| Compound | Space group | System | Theory | Remark | Result |
|---|---|---|---|---|---|
| TcAuF₆ | R3̄, no. 148 | - | GGA-PBEsol | doubtful: the average over energy may be far from the value at the Fermi level itself, and can even change the other way | electronic density of states near the Fermi level (within about 0.2 eV) 1.426 states/eV per atom |
| Fe₃CoSi₄ | R3, no. 146 | - | r²SCAN | - | electronic density of states near the Fermi level (within about 0.2 eV) 0.408 states/eV per atom; spin polarization ratio near the Fermi energy -68.73 %; maximum atom-resolved spin moment 1.145 μB |
| Ba2SrRuS6 | I4/m | at 4.5 GPa | r²SCAN | doubtful: the average over energy may be far from the value at the Fermi level itself, and can even change the other way | electronic density of states near the Fermi level (within about 0.2 eV) 0.312 states/eV per atom |
| MoFeGaC | P3̄m1, no. 164 | - | r²SCAN+SOC | - | electronic density of states near the Fermi level (within about 0.2 eV) 0.556 states/eV per atom; maximum atom-resolved spin moment 1.518 μB; maximum absolute site-resolved orbital moment m_orb 0.015 μB |
| Hf₂Ag₅ | I4/mmm, no. 139 | - | AM05 | - | electronic density of states near the Fermi level (within about 0.2 eV) 0.357 states/eV per atom |
| V₂MoAl | P4₂/mmc, no. 131 | - | HSE06 | - | electronic density of states near the Fermi level (within about 0.2 eV) 0.785 states/eV per atom |
| ZrTi₅C₄ | P3m1, no. 156 | - | r²SCAN+D3(BJ)-ATM | - | electronic density of states near the Fermi level (within about 0.2 eV) 0.294 states/eV per atom |
| Sc₃RhCu₂Al₃ | P6̄2m, no. 189 | - | MS-B86bl | - | electronic density of states near the Fermi level (within about 0.2 eV) 0.788 states/eV per atom |